DFT results

HSE06 on r2SCAN+rVV10 geometries run on zinc blende Zn0.67Mg0.33O with Be on 4.17% of the cation sites, stress-free, one quasi-random Zn30Mg16Be2O48 cell (remark: not checked against measurements) finished: energy relative to the wurtzite phase = 29.9 meV per formula unit